Calculated properties

free pair of neutral sodium and niobium atoms, CM-frame energies, classical scattering off the repulsive wall of the lowest electronic state found
functional: scalar-relativistic CCSD(T)
remark: not checked against measurements; less sure, as one determinant describes the pair poorly
MTCS at 100 eV: 3.44 Å²
MTCS at 300 eV: 1.90 Å²
MTCS at 1000 eV: 0.948 Å²
MTCS at 3000 eV: 0.441 Å²

an isolated pair of neutral Sc and Kr atoms, lowest electronic state found, classical scattering by the repulsive part of the potential, by centre-of-mass energy
functional: scalar-relativistic Hartree-Fock
remark: not checked against measurements
MTCS at 100 eV: 4.49 Å²
MTCS at 300 eV: 2.56 Å²
MTCS at 1000 eV: 1.24 Å²
MTCS at 3000 eV: 0.598 Å²

free pair of neutral fluorine and thallium atoms, CM-frame energies, classical scattering off the repulsive wall of the lowest electronic state found
functional: scalar-relativistic MP2
remark: not checked against measurements
MTCS at 100 eV: 3.47 Å²
MTCS at 300 eV: 2.10 Å²
MTCS at 1000 eV: 1.08 Å²
MTCS at 3000 eV: 0.528 Å²

an isolated pair of neutral O and Na atoms, lowest electronic state found, classical scattering by the repulsive part of the potential, by centre-of-mass energy
functional: scalar-relativistic MP2
remark: not checked against measurements; less sure, as one determinant describes the pair poorly
MTCS at 100 eV: 1.66 Å²
MTCS at 300 eV: 0.869 Å²
MTCS at 1000 eV: 0.380 Å²
MTCS at 3000 eV: 0.140 Å²

free pair of neutral ruthenium and lead atoms, CM-frame energies, classical scattering off the repulsive wall of the lowest electronic state found
functional: scalar-relativistic MP2
remark: not checked against measurements; less sure, as one determinant describes the pair poorly; far from CCSD(T), as second order isn't enough
MTCS at 100 eV: 5.63 Å²
MTCS at 300 eV: 3.70 Å²
MTCS at 1000 eV: 2.12 Å²
MTCS at 3000 eV: 1.19 Å²

free pair of neutral carbon and tungsten atoms, CM-frame energies, classical scattering off the repulsive wall of the lowest electronic state found
functional: scalar-relativistic CCSD(T)
remark: not checked against measurements
MTCS at 100 eV: 2.58 Å²
MTCS at 300 eV: 1.58 Å²
MTCS at 1000 eV: 0.787 Å²
MTCS at 3000 eV: 0.369 Å²

an isolated pair of neutral Be and Co atoms, lowest electronic state found, classical scattering by the repulsive part of the potential, by centre-of-mass energy
functional: scalar-relativistic LDA
remark: not checked against measurements
MTCS at 100 eV: 1.57 Å²
MTCS at 300 eV: 0.866 Å²
MTCS at 1000 eV: 0.368 Å²
MTCS at 3000 eV: 0.147 Å²

free pair of neutral sulfur and vanadium atoms, CM-frame energies, classical scattering off the repulsive wall of the lowest electronic state found
functional: scalar-relativistic CCSD(T)
remark: not checked against measurements; less sure, as one determinant describes the pair poorly
MTCS at 100 eV: 3.12 Å²
MTCS at 300 eV: 1.88 Å²
MTCS at 1000 eV: 0.892 Å²
MTCS at 3000 eV: 0.398 Å²

an isolated pair of neutral Al and Se atoms, lowest electronic state found, classical scattering by the repulsive part of the potential, by centre-of-mass energy
functional: scalar-relativistic LDA
remark: not checked against measurements; the basis may hold a barely bound electron too tightly
MTCS at 1000 eV: 0.946 Å²
MTCS at 3000 eV: 0.434 Å²

free pair of neutral carbon and antimony atoms, CM-frame energies, classical scattering off the repulsive wall of the lowest electronic state found
functional: scalar-relativistic ωB97M-V
remark: not checked against measurements
MTCS at 100 eV: 2.87 Å²
MTCS at 300 eV: 1.62 Å²
MTCS at 1000 eV: 0.775 Å²
MTCS at 3000 eV: 0.336 Å²

free pair of neutral cesium and lutetium atoms, CM-frame energies, classical scattering off the repulsive wall of the lowest electronic state found
functional: scalar-relativistic MP2
remark: not checked against measurements; less sure, as one determinant describes the pair poorly
MTCS at 100 eV: 5.93 Å²
MTCS at 300 eV: 3.72 Å²
MTCS at 1000 eV: 2.09 Å²

free pair of neutral selenium and cadmium atoms, CM-frame energies, classical scattering off the repulsive wall of the lowest electronic state found
functional: scalar-relativistic ωB97M-V
remark: not checked against measurements
MTCS at 100 eV: 4.58 Å²
MTCS at 300 eV: 2.97 Å²
MTCS at 1000 eV: 1.67 Å²
MTCS at 3000 eV: 0.870 Å²